DFT results

According to r2SCAN meta-GGA, HfSn3O8 (P2/c) has an E_f of -2.3 eV per atom.